gallium arsenide [F4̄3m], germanium on a gallium site at a coherent twin boundary (CTB) on (111), rotation-type twin, net charge +1, vs. the equivalent bulk site on whichever side of the polar fault is lower in energy; PBEsol on rescaled r2SCAN geometries (VASP) (remark: not checked against measurements; uncertain by about 0.005 eV from the potential step across the fault); site energy at 1.2 Å from the fault center toward the anion face (hexagonal stacking) -0.009 eV; E_seg (cubic stacking, 2.0 Å from the fault midplane toward the cation face) -0.008 eV
amorphous WO3 with 4.1 OH per nm² (a model of tungsten's native oxide), inhibitor layer of butanethiol (bound by BuSH + OH* → C4H9S* + H2O), 1.46 nm² cell; ωB97M-V//r2SCAN+rVV10 (remark: r2SCAN+rVV10 missed its lab check on layers' densities and losses; one patch of a glass that a learned potential made; the full layer is unfavourable at 200 °C and 100 Pa; this layer may not form); full-layer coverage, until sites run out or further molecules gain over 0.5 eV less than the first 4.1 molecules per nm²
titanium trialuminide [I4/mmm], chemical (antisite) disorder, D0₂₂ structure, long-range order parameter S = 0.75, with 1 for perfect order and 0 for a random alloy; PBEsol; typical Ti–Ti nearest-neighbor distance 2.84 Å; typical nearest-neighbor distance from Ti to Al 2.72 Å; typical Al–Al nearest-neighbor distance 2.73 Å
germania [P4₂/mnm], shear displacement by [001] across the (010) plane, interplanar spacing 0.49 Å at the slip plane; PBEsol on r2SCAN geometries (remark: not checked against measurements; the crystal came apart on this path, so it's no barrier to slip); γus (normal and lateral relaxation) 2071 mJ/m²
amorphous oxide of In and Ga in the atomic ratio 1:1, In atom (with a share of the trapped electrons; neighbours O at 2.10, 2.13, 2.28, 2.28 and 2.40 Å; nearest metal Ga at 2.76 Å; 1.99 Å from the defect) at an O vacancy (charge 0; the missing O was bonded to 3 In and 1 Ga; nearest metals Ga at 1.7 Å, In at 2.0 Å, In at 2.5 Å, In at 2.7 Å and In at 3.2 Å); LAK on r2SCAN geometries (remark: such values missed their lab check, which had only other elements; a learned potential made the glass; it may ionize in a larger cell; the sign means little, as η is near 1); C_Q(¹¹⁵In) 260 MHz; η (EFG) 0.99
aluminum [Fm3̄m], magnesium replacing aluminum at the 60-degree (1/2)⟨110⟩ dislocation, 1/2⟨110⟩(111) slip system, dislocation line along ⟨110⟩, one defect every 8.5 Å along the dislocation; PBEsol; shortest interatomic distance to Mg in the bulk crystal 2.86 Å; Lowdin charge of Mg, bulk 1.49 e
the gas-phase reaction Hf(CH3)2Cp2 + Si(O)(OSiH3)2 → Hf(OSi(OSiH3)2(cyclo[CHCHCHCHCH]))(CH3)2Cp, second reactant: a molecular model of a silanone, which is an Si=O; surface modeled: silica; transition-state theory with Eckart tunneling on PBE0-D3(BJ)//ωB97X-D3(BJ) (remark: not checked against measurements; overstated, as the saddle lies below the reactants); log10 of the high-pressure-limit rate constant (cm³ molecule⁻¹ s⁻¹) at 100 °C -15.9; log10 of the high-pressure-limit rate constant (cm³ molecule⁻¹ s⁻¹) at 200 °C -16.0; log10 of the high-pressure-limit rate constant (cm³ molecule⁻¹ s⁻¹) at 300 °C -16.1; log10 of the high-pressure-limit rate constant (cm³ molecule⁻¹ s⁻¹) at 400 °C -16.1
In₂NSr₄ [I4₁/amd], r²SCAN geometry; HSE06; average carrier speed at the Fermi level 4.31 ×10⁵ m/s